Calculated properties

formula & symmetry & functional & ΔE$_{mix}$ vs. Fm$\bar{3}$m CaF$_2$ and Fm$\bar{3}$m HgF$_2$ [meV/atom] \\
\hline
Ca1 F4 Hg1 & #123 & SOGGA & 1.364 \\